First-principles data

HgMg3S2Te2 in P3m1, (11-20) surface, 8.6 Å film / DFT (PBEsol) / nearest-neighbor distance averaged over all atoms 2.507 Å / distance between the top and bottom atomic planes of the slab 7.676 Å / shortest interatomic distance d_min 2.364 Å
HfTiGe2Si2(110) in F222, 4.3 Å film / DFT (PBEsol) / nearest-neighbor distance averaged over all atoms 2.571 Å / distance between the top and bottom atomic planes of the slab 2.876 Å / shortest interatomic distance d_min 2.470 Å